* gallium nitride (GaN), V$_{\mathrm{N}}$–Fe$_{\mathrm{Ga}}$ complex, charge 0, spin 2, about Cs symmetry, nucleus: Ga with 4 N at 1.91 to 1.96 Å, 3.21 Å from the atom with the most spin, mean of 2 alike: HSE06 nuclear quadrupole coupling constant (NQCC) of gallium-69 -9.49 MHz, η$_{EFG}$ 0.65, N↑ − N↓ in the atom's Voronoi cell 0.006 electrons, local s-channel spin population (PAW-sphere projection) 0.001 electrons, site-projected net spin of p character (PAW sphere) 0.002 electrons, d-projected spin magnetization within the atom's PAW sphere 0.002 electrons
* α-quartz SiO2 (P3221), Ga on Si's site next to interstitial H, charge +1, spin 1/2, about C1 symmetry, nucleus: Ga with 4 O at 1.74 to 1.92 Å, part of the defect, 1.91 Å from the atom with the most spin: HSE06 (remark: HSE06, which gave the structure, may spread the hole too far) nuclear quadrupole coupling constant (NQCC) of gallium-69 -56.9 MHz, η$_{EFG}$ 0.42, N↑ − N↓ in the atom's Voronoi cell -0.007 electrons, local s-channel spin population (PAW-sphere projection) -0.005 electrons, site-projected net spin of p character (PAW sphere) -0.010 electrons, d-projected spin magnetization within the atom's PAW sphere 0.005 electrons
* InGaZnO4 (P2/m), N on O's site next to Si on Ga's site, Ga and Zn ordered in rows, charge +1, spin 1/2, on the O site with 2 Ga and 2 Zn at a mean 2.03 Å, about C1 symmetry, nucleus: Ga with 4 O at 1.86 to 2.15 Å and 1 N at 1.99 Å, 1.99 Å from the atom with the most spin: r2SCAN on HSE06 geometries nuclear quadrupole coupling constant (NQCC) of gallium-69 12.3 MHz, N↑ − N↓ in the atom's Voronoi cell -0.009 electrons
* β-Ga2O3 (C2/m), interstitial O next to interstitial O, charge -1, spin 1/2, about Ci symmetry, nucleus: Ga with 4 O at 1.84 to 1.88 Å, 2.48 Å from the atom with the most spin, mean of 2 alike: PBEsol on HSE06 geometries (remark: this charge is never the stable one) nuclear quadrupole coupling constant (NQCC) of gallium-69 -14.0 MHz, N↑ − N↓ in the atom's Voronoi cell 0.001 electrons